Computed values

crystal & space group & system & method & remark & result & experiment \\
\hline
ordered PtSnMo0.5W0.5S6 & C2, No. 5 & - & rev-vdW-DF2 & - & cell parameter a 12.66 Å; b 10.92 Å; lattice parameter c 6.303 Å; calculated density 5.674 g/cm3; mean nearest-neighbor separation 2.435 Å; lattice angle β of the conventional cell 119.8 degrees & - \\
Ni5VAs & P4/mmm, No. 123 & - & DFT-LDA & - & lowest ω_opt(Γ) (< 0 if imaginary) 153.3 cm⁻¹ & - \\
Ba2TlSbO6 & Fm-3m & -4.5% biaxial strain in the (001) plane & HSE & - & calculated minimum direct band gap 1.625 eV; total energy per atom referenced to zero strain 57.95 meV per atom; average in-plane stress (σxx + σyy)/2 (tensile > 0) -15.38 GPa & - \\
Y3CoInS7 & P63 & - & HSE & doubtful: the run may have ended in a false, metastable or unconverged electronic or spin state & calculated Eg 0.0 eV & - \\
CuC2N3 (copper(I) dicyanamide) & Pnma, No. 62 & - & r²SCAN & doubtful & electron band mass 0.62 m_0 & - \\
MgCaGe2P4 & I-4, No. 82 & keeping the CaMgSi2P4 lattice & HSE & - & calculated minimum direct band gap 1.530 eV; hole effective mass mh* harmonically averaged over directions 0.451 m_0 & - \\
CdPt2Sc & Fm-3m, No. 225 & - & SevenNet-l3i5 (machine-learned potential) & - & mean atomic volume 18 A^3/atom & - \\
C4H10N4O2 & P21/c, No. 14 & - & HSE06+D3 & - & shortest H nearest-neighbour distance 0.991 Å; longest H bond length in the first coordination shell 1.094 Å & - \\
alpha-Al4SiC4 & - & P = 1.5 GPa & GGA-PBEsol & - & hole effective mass mh* harmonically averaged over directions 1.076 m_0 & - \\
HfAl2SrO6 & R32, No. 155 & - & DFT-LDA & - & electron band mass 0.68 m_0 & - \\
CO2 (carbon dioxide) & P42/mnm, No. 136 & - & TASK & - & calculated Eg 9.5 eV & - \\
LaSn & Pm-3m & - & r²SCAN+rVV10 & - & density of states N(E) averaged over approximately EF ± 0.2 eV 1.305 states/eV per atom; Fermi velocity averaged over the Fermi surface 4.048 10⁵ m/s & - \\
C8H10N2O6 & P1 & at 4.5 GPa & HSE06+D3 & - & longest C bond length in the first coordination shell 1.316 Å; dilatation ΔV/V -16.74 % & - \\
AlZn2CuTe4 & Ama2, No. 40 & - & r²SCAN & - & heat of formation -0.5 eV/atom & - \\
4H-germanium carbide & - & uniaxial strain ∥ [0001]: -4.5%, transverse dimensions constant & HSE & - & calculated Eg 2.6 eV & - \\
VCdZnN3 & Cm, No. 8 & keeping the ZnCdTaN3 lattice & HSE & - & calculated Eg 2.3 eV & - \\
Ga5Mn3 & Pmmm, No. 47 & - & GGA-PBEsol & - & calculated Eg 0.0 eV & - \\
C18H4F4N4S4 & P-1, No. 2 & P = 3 GPa & HISS & - & calculated minimum direct band gap 2.402 eV; hole effective mass mh* harmonically averaged over directions 1.314 m_0 & - \\
ordered In0.5Al1.5NAs & R3m, No. 160 & - & HSE & doubtful: it includes the strain energy of another functional's geometry & heat of formation -0.4 eV/atom & - \\
ordered MgGe0.5Si0.5O3 & Cc, No. 9 & uniaxial [001] strain of +2.4% & rigid-ion Morse (force field) & doubtful: this method may have relaxed the cell to another structure than the given one & total energy per atom referenced to zero strain 3.074 meV per atom; uniaxial tensile stress (negative in compression) 3.628 GPa & - \\
HgMg5S4Se2 & P3m1, No. 156 & - & HSE & - & heat of formation -1.3 eV/atom & - \\
Zn3As2 (zinc arsenide) & R-3c, No. 167 & - & r²SCAN & - & calculated density 6.148 g/cm3; mean nearest-neighbor separation 2.469 Å; cell parameter a 6.375 Å; lattice parameter c 15.93 Å; mean distance between the arsenic site and the 6 closest atoms 2.586 Å & Zn3As2 (phase not stated): density = 5.528 g/cm³ (298 K) \\
Al3BNP3 & Cm & +1% biaxial strain in the (010) plane & r²SCAN & - & strong-absorption edge at α = 10 × 10⁴ cm⁻¹ 2.788 eV; reflectance at 589 nm 27.96 %; index of refraction at 589 nm 3.238; imaginary refractive index (589 nm) 0.138; index of refraction at 193 nm 2.165; imaginary refractive index (193 nm) 2.673 & - \\
Zr3PbC & Cmcm & on the lattice of Zr3GaC & GGA-PBEsol & - & density of states N(E) averaged over approximately EF ± 0.2 eV 0.511 states/eV per atom & - \\
ordered InSe0.5S0.5 & Cm, No. 8 & - & HSE06+D3 & doubtful: it relaxed to a cell whose proportions differ from the given one's by over 8% & calculated minimum direct band gap 2.347 eV; Hill shear modulus 14.58 GPa; Young's modulus E in the Hill approximation 35.84 GPa; Poisson's ratio (Hill) 0.229 & - \\
Sn2RbCsO3 & R-3m, No. 166 & - & BEEF-vdW & - & heat of formation -1.5 eV/atom & - \\
ordered AlP0.5Sb0.5 & Pmc21, No. 26 & - & CAM-B3LYP & - & calculated Eg 4.1 eV & - \\
CdHfO3 & R-3 & - & DFT-LDA & - & heat of formation -2.9 eV/atom & - \\
AlGaNSb & Pmn21, No. 31 & - & r²SCAN+D3(BJ) & - & heat of formation -0.2 eV/atom & - \\
FeBe5 & F-43m, No. 216 & uniaxial [001] strain of -3% & optB88-vdW+SOC & - & density of states N(E) averaged over approximately EF ± 0.2 eV 0.535 states/eV per atom; largest atomic spin magnetic moment 1.209 μB; maximum absolute m_orb over all atomic sites 0.083 μB & - \\
wurtzite cadmium(II) oxide & - & B4-type starting model & SevenNet-l3i5 (machine-learned potential) & - & single-crystal elastic constant C44 19.85 GPa; Poisson's ratio (Hill) 0.406; polycrystalline longitudinal sound velocity 4.479 km s⁻¹; aggregate shear-wave velocity VS 1.782 km s⁻¹; Debye characteristic temperature from elastic data 233.3 K & CdO (cubic, Fm-3m): Debye temperature = 415 K \\
Fe2Pt7 & P-62m & - & r²SCAN & - & density of states N(E) averaged over approximately EF ± 0.2 eV 0.615 states/eV per atom; near-EF spin polarization -20.07 %; largest atomic spin magnetic moment 3.384 μB & - \\